Calculated properties

BLYP predicts that fluorite CdF2 (Fm-3m) has an ε_∞ of 2.84. Experiment gives it an electronic permittivity of 2.4 (fluorite, 80 K).
BLYP predicts that MgO (Fm-3m) has an ε_∞ of 3.14. In the lab, it shows an electronic permittivity of 3 (square of refractive index).
r2SCAN0 predicts that 1:2 ordered perovskite Ba₃MgNb₂O₉ has an ε_∞ of 4.07.
DFT-HSE06 gives calcite (CaCO₃) an ε_∞ of 2.52. Experimentally, it has an electronic permittivity of 2.182 (calcite, along c, extrapolated from visible refractive index, refractive index dispersion).
RPBE predicts that orthorhombic Ba₂TiGe₂O₈ (Cmm2) has an ε_∞ of 3.38.
HSE06+D3 predicts that LiMgVO4 (Cmcm) has an ε_∞ of 3.31.
PBE0 predicts that B1 AgBr has an ε_∞ of 4.74. Experimentally, it has an electronic permittivity of 4.6 (from n squared).
DFT-PBEsol predicts that MgTa2O6 (P42/mnm) has an ε_∞ of 5.14.
DFT-PBE gives GdAlO₃ perovskite (Pnma) an ε_∞ of 4.51.
PBE0 predicts that galena (PbS) (Fm-3m) has an ε_∞ of 12.5. In experiments on it, the electronic permittivity is 18.4 (NaCl type, 77 K).
DFT-PBE gives wurtzite BeO an ε_∞ of 3.10. In the lab, BeO (P63mc) shows an electronic permittivity of 2.95 (wurtzite).
BLYP predicts that orthorhombic LiCuVO₄ (Imma) (remark: it relaxed far from the starting structure) has an ε_∞ of 5.52.